At the rev-vdW-DF2 level, SiHF3* -> SiF3* + H* on δ-Ni2Si(100) with Ni termination, in the b < a < c setting (remark: not checked against measurements) shows a reaction energy at infinite separation of the adsorbed species of -0.08 eV. At the optB88-vdW//rev-vdW-DF2 level, the reaction Ru(acac)2(CO)2* → Ru(acac)(CO)2* + acac* on Ru(10-15) (acac: acetylacetonate) (remark: this method puts whole depositions too far uphill) shows a reaction energy at infinite separation of the adsorbed species of -2.71 eV. According to r²SCAN+rVV10//rev-vdW-DF2, the reaction SiHF2* → SiF2* + H* on Mo(110) (remark: not checked against measurements) has a reaction energy at infinite separation of the adsorbed species of -0.12 eV. According to HSE06-D3(BJ)//r²SCAN+rVV10, the reaction [C4H10O3Si]H* + HfCl4 → [C4H10O3Si]HfCl3* + HCl at a full inhibitor layer of butyltrihydroxysilane (bound by Si(nBu)(OH)3 + NH2* → SiC4H11O3* + NH3; 3.4 per nm²) on a-Si3N4 with 4.3 NH2/nm² and 4.3 NH/nm² (1.16 nm² periodic slab model) (remark: not checked against measurements; its edge-sharing tetrahedra may be unusually reactive; one patch of a glass that a learned potential made; the slab has a lower form) has a reaction energy to the fully separated products, referenced to the separated reactants of -0.69 eV. At the RPBE//r²SCAN+rVV10 level, the reaction SiMe2Cl2 → SiC2H6* + Cl* + Cl* (SiMe2Cl2 = dichlorodimethylsilane) on clean tungsten (110) surface (1.13 nm² periodic slab model) (remark: not checked against measurements) shows an energy of the adsorbed products relative to the separated reactants, with surface annealing of -1.60 eV. At the RPBE//rev-vdW-DF2 level, the reaction Ni(tmeda)Cl2* + Al(N(CH3)2)2* → Ni(tmeda)Cl* + Al(N(CH3)2)2Cl* on Al/Ni-terminated NiAl(110) (tmeda: tetramethylethylenediamine) (remark: this method puts whole depositions too far uphill) shows a reaction energy at infinite separation of the adsorbed species of -1.33 eV. At the HSE06-D3(BJ)//r²SCAN+rVV10 level, the reaction BuSH → SBu* + H* (by S-H scission, opening one of the surface's Si-O bonds; BuSH = butanethiol) on (101)-oriented α-cristobalite SiO2 with surface Si–H species at an areal density of 4.9 nm⁻² (1.63 nm² periodic slab model) (remark: not checked against measurements) shows a reaction energy to the adsorbed products, relative to the separated reactants of 0.80 eV. At the rev-vdW-DF2 level, the surface step NbBr5* + Si* ⟶ NbBr4* + SiBr* on NbSi2(10-12) terminated by Si (remark: this method puts whole depositions too far uphill) shows a reaction energy at infinite separation of the adsorbed species of -0.81 eV. At the r²SCAN+rVV10//rev-vdW-DF2 level, the reaction Ti(CH3)2Cl2* + H* → Ti(CH3)Cl2* + CH4* on Al-terminated γ-TiAl(110) (remark: this method puts whole depositions too far uphill; the energy of spin polarization is rev-vdW-DF2's; the slab's lower magnetic state isn't used) shows a reaction energy at infinite separation of the adsorbed species of 0.37 eV. According to rev-vdW-DF2 on r²SCAN+rVV10 geometries, the reaction Si-O + H2 → Si-H + H-O of one molecule with one Si-O bond in OSG (SiCOH) with one methyl group per Si atom (modeled as Si22C22O33H66) (for one representative 1.64 Å Si–O bond, attacked Si coordinated by 2 O and 2 C, leaving O by 2 Si, Si–O–Si angle 149°) (remark: the same calculation in r2SCAN+rVV10 missed its lab check on reaction energies; the glass is a bond-switching model) has a ΔEr with respect to the isolated gas molecule and the empty glass host (exothermic if < 0) of 1.15 eV. At the RPBE//rev-vdW-DF2 level, breakdown of CH3NC(CH3)(O)NCH3 already adsorbed on rhodium (111) into CH3NC(CH3)O* and CH3N* (remark: not checked against measurements) shows a reaction energy at infinite separation of the adsorbed species of -2.16 eV. According to rev-vdW-DF2, the reaction SiFI2(a) → SiFI(a) + I(a) on PtSi(011), Si termination, b < a < c axis convention (remark: not checked against measurements) has a reaction energy at infinite separation of the adsorbed species of -0.47 eV.